First-principles data

With r²SCAN, we obtain for an O atom (bonded to 2 In and 1 Ga at 1.86 to 2.16 Å) in a-InGaZnO$_4$ (low density, 4.75 g/cc) (defect-free, quenched sample 8) (remark: such values missed their lab check; a learned potential made the glass) a C_Q (e²qQ/h) of ¹⁷O of 4.77 MHz and a η$_Q$ of 0.68.